{"compound": "cubic Al2Au", "space_group": "No. 225", "system": "F trapped at a vacancy of Au, F at a site neighboring 2 Al", "method": "r2SCAN", "remark": "not checked against measurements", "ZPE-uncorrected E_bind(F_i–vacancy) with attraction taken as positive [eV]": 1.90, "E_bind(F_i–vacancy) incl. ZPE (attraction positive) [eV]": 1.91}